Computed values

When HfTaC2 (P4/mmm) (at p = 5 GPa) is calculated with DFT (PBE), the lowest optical phonon at the zone centre (negative if imaginary) is 161.8 cm⁻¹.
We ran DFT (PBEsol) on anatase hafnia (biaxially strained by +1% in the (001) plane) and found that its lowest optical phonon at the zone centre (negative if imaginary) is 115.6 cm⁻¹.
When BaHfO2S (P4/mmm) is calculated with SevenNet-0 (machine-learned potential), the lowest optical phonon at the zone centre (negative if imaginary) is -77.11 cm⁻¹.
When rock-salt tin antimonide (Fm-3m) (-0.5% [001] uniaxial strain) is calculated with DFT (PBEsol), the lowest optical phonon at the zone centre (negative if imaginary) is 84.52 cm⁻¹.
We ran SevenNet-l3i5 (machine-learned potential) on NaAlSiO4 (P6_3) and found that its lowest optical phonon at the zone centre (negative if imaginary) is -60.17 cm⁻¹.
When YAu2 (I4/mmm) is calculated with PET-OMat-S (machine-learned potential), the lowest optical phonon at the zone centre (negative if imaginary) is 69.68 cm⁻¹.
We ran MACE-MPA-0 (machine-learned potential) on CdZn5S5Te (P3m1) and found that its lowest optical phonon at the zone centre (negative if imaginary) is 22.25 cm⁻¹.
We ran PBE+D3(BJ) on a sheet of MgCaCl4 (remark: doubtful) and found that its lowest optical phonon at the zone centre (negative if imaginary) is 62.37 cm⁻¹.
When YbMnO2 (R-3m) is calculated with PET-OMat-S (machine-learned potential) (remark: not the ground state), the lowest optical phonon at the zone centre (negative if imaginary) is 117.3 cm⁻¹.
We ran PET-OMat-S (machine-learned potential) on PrMnO2S (P4/mmm) and found that its lowest optical phonon at the zone centre (negative if imaginary) is -200.0 cm⁻¹.
When LaYS3 (P3m1) is calculated with MACE-MPA-0+D3(BJ) (machine-learned potential), the lowest optical phonon at the zone centre (negative if imaginary) is 74.22 cm⁻¹.
When a 2D sheet of InGaSe2 (isotropic in-plane strain of +0.75%) is calculated with DFT (PBEsol), the lowest optical phonon at the zone centre (negative if imaginary) is 44.34 cm⁻¹.